formula & space group & case & functional & remark & smallest-magnitude principal component of A(²⁷Al) [MHz] & principal ²⁷Al hyperfine coupling of second-largest magnitude [MHz] & largest-magnitude principal component of A(²⁷Al) [MHz] \\
\hline
wurtzite AlN & P63mc & Hf on Al's site next to Zn on Al's site, charge +1, spin 1/2, about Cs symmetry, nucleus: Al with 4 N at 1.87 to 1.90 Å, 1.9 Å from the atom with the most spin, mean of 2 alike & DFT-HSE06 & the isotropic part lacks core polarization & -21.9 & -24.5 & -25.2 \\
alpha-aluminium oxide & - & Ir_Al, charge -2, spin 1, about C3 symmetry, nucleus: Al with 6 O at 1.81 to 2.08 Å, 2.76 Å from the atom with the most spin, mean of 3 alike & DFT-HSE06 & this charge is never the stable one; the isotropic part lacks core polarization & -0.99 & -3.34 & -3.43 \\